When the surface reaction CH3CC_ads → CH2CC_ads + H_ads on single-crystal Cu(111) is calculated with optB88-vdW//rev-vdW-DF2 (remark: not checked against measurements), the reaction energy E_rxn, non-interacting separate adsorbates is 0.76 eV. When gaseous CO2 is calculated with PBE0-D3(BJ), the magnitude of the electric dipole moment, μ is 0.00 D, the HOMO energy is -10.71 eV, the calculated E_LUMO − E_HOMO is 10.37 eV, the zero-point energy is 31.2 kJ/mol and the standard molar entropy at 298 K is 213 J/(mol K). When HBr on a fluorinated rutile TiO2(110) slab with 5.2 terminal and 5.2 bridging F per square nanometre (adsorbed as the whole molecule, 0.87 per square nanometre) is calculated with ωB97M-V//r2SCAN+rVV10 (remark: not checked against measurements; depends on the slab's thickness; the surface is metastable, as it has a lower form), the binding energy to the surface (negative if bound) is -0.21 eV. When a Si_Ni center in nickel disilicide (NiSi2) (space group Fm-3m) is calculated with r2SCAN meta-GGA (remark: the real crystal may never be dilute in its defects), the ΔV_rel, 192-site supercell is 10.1 Å3, the d_min(defect–Si) is 2.44 angstrom and the net atomic charge of the Si defect atom from Bader analysis is 0.17 e. We ran transition-state theory on optB88-vdW//r2SCAN+rVV10 (no better than guessing on published processes) on the initial uptake of (ethylcyclopentadienyl)(pyrrolyl)ruthenium with no inhibitor on bare Ru(0001) surface relative to the AlN(0001) surface with NH2 on three quarters of its outermost Al atoms and NH3 on the remainder (precursor supplied at 10 Pa) (remark: r2SCAN+rVV10 missed its lab check on sticking probabilities; first steps on ideal surfaces, not a film's selectivity; this approach missed its lab check on selectivity; uptake on AlN may be too high; uptake on Ru(0001) may be too high) and found that its log10 of the relative uptake rate on Ru(0001) versus AlN at 150 °C is 18.4, its log10 of the relative uptake rate on Ru(0001) versus AlN at 250 °C is 15.7 and its log10 of the relative uptake rate on Ru(0001) versus AlN at 350 °C is 13.8. We ran HSE06 on r2SCAN+rVV10 geometries on antipolar orthorhombic (Pbca) HfO2 with Mg on 3.12% of the cation sites and compensating vacancies on 1.56% of the O sites (clamped to the polar phase's (001) plane at +3% biaxial strain, in its own lowest orientation, one quasi-random Hf31MgO63 cell) (remark: not checked against measurements) and found that its relative energy with respect to the ferroelectric Pca2_1 film is -16.0 meV per formula unit. We ran r2SCAN with semicore states on an O atom (bonded to 3 Ga and 1 Zn at 1.84 to 2.34 Å) in amorphous In-Ga-Zn oxide (In:Ga:Zn = 1:3:6) (defect-free, quenched sample 1) (remark: such values missed their lab check; a learned potential made the glass; the sign means little, as η is near 1) and found that its nuclear quadrupole coupling constant C_Q of ¹⁷O is 2.34 MHz. When the Sr4Zr3O10 member of the Ruddlesden-Popper homologous series (SG P21/c, σij = 0) is calculated with r2SCAN+rVV10 (remark: not checked against measurements; the Ruddlesden-Popper cell can't hold tilts that may lower it), the fractional contribution of oxygen to the valence band edge is 0.95, the CBM Zr fraction is 0.85, the CBM Sr fraction is 0.09 and the CBM O fraction is 0.05. We ran r2SCAN+rVV10 on atomic O adsorbed on hydroxylated monoclinic HfO2(-111), with 2.3 terminal OH and 2.3 bridging OH per nm² (coverage 0.76 per nm²) (remark: not checked against measurements) and found that its binding energy to the surface (negative if bound) is -2.61 eV and its binding energy relative to ½ O2 (negative = more stable than ½ O2) is 0.23 eV. We ran r2SCAN meta-GGA on a Si dangling bond (backed by three Si, a model of the Pb1 centre) near the interface of Si4O5N2 on Si(001) (1.0 Å into the Si from interface 2, total charge -1, reaction: Si-H → bare Si + H in a nearby bond) (remark: one path at one site in one model; the products have a lower arrangement; a carrier stays in the bands, so the reacting atoms have another charge; the same calculation in HSE06 missed its lab check) and found that its reverse barrier is 0.35 eV and its energy of the final state relative to the initial state is 2.06 eV. We ran HISS on a Si dangling bond (backed by three N) near the interface of Si3N4 on the polar faces of GaN (5.1 Å into the amorphous Si3N4 from interface 2, the N face, (000-1), of GaN against Si3N4, total charge 0, reaction: Si• + HF → Si-F + H) (remark: one path at one site in one model; not checked against measurements) and found that its final-state energy on the reaction path, measured from the unreacted neutral dangling bond and isolated HF is -0.53 eV and its reaction energy from isolated reactants to isolated products is -0.73 eV. We ran DFT (PBEsol) on perovskite-structured BaTiO3 (space group R3m, zero stress, pseudocubic axes with a ≤ b ≤ c) (remark: not checked against measurements) and found that its mean angle subtended at a shared anion by adjacent octahedral cations is 172.4 degrees and its largest departure of a unit-cell angle from 90° is 0.1 degrees. We ran RPBE on r2SCAN+rVV10 geometries on a (001)-oriented polar orthorhombic Hf0.5Zr0.5O2 film (space group Pca2_1) between two short-circuited RuAl(110) electrodes (8 cation planes thick, ordered alloy, CsCl-type RuAl strained to fit the film, abrupt single-domain model, polarization counted from cubic fluorite, polarized from bottom to top, with one O moved from the film's outermost layer into the electrode at the top interface, one per 79 Å², neutral cell) (remark: not checked against measurements; an unfinished lab check has two electrodes in the wrong order) and found that its energy cost of moving the O atom from the film into the electrode is 2.54 eV. We ran HSE06 hybrid DFT on V_O–S complex near the a-SiO2/a-InGaZnO4 interface, model 2 (at a depth of 0.4 Å in amorphous SiO2 from interface 1) (remark: one site in one model; shallow levels aren't counted; includes a wider rearrangement of the stack) and found that its equilibrium charge state for EF = E_VBM of a-InGaZnO4 is 3 e and its defect charge state with the Fermi level at the conduction band edge of amorphous InGaZnO4 is 0.00 e. We ran rev-vdW-DF2 on the band of the antisymmetric deformation of CH3 bonded to Si (4 modes per cell) at the reacting site before the step O-H* + O-SiMe2(NMe2)* → (O)2SiMe2* + HNMe2 (earlier: SiMe2(NMe2)2 binds at O-H and loses NMe2 as HNMe2) on amorphous SiO2 with 4.1 OH per nm² (1.5 nm² cell) (remark: not checked against measurements; one small patch, and a learned potential made the glass) and found that its absolute IR intensity A per cell (E-field perpendicular to the surface) is 9.0 km/mol. We ran r2SCAN+rVV10//rev-vdW-DF2 on Me-amd adsorbed on Al/Ni-terminated NiAl(110) precovered with 12.8 Al per nm² (0.94 nm² cell, Me-amd: N,N'-dimethylacetamidinate) (remark: the same calculation in rev-vdW-DF2 missed its lab check on clean surfaces) and found that its formation energy taking CH4(g), NH3(g) and H2(g) as reference states is 3.33 eV and its adsorption energy penalty vs. the clean surface (positive = weaker binding) is -0.38 eV.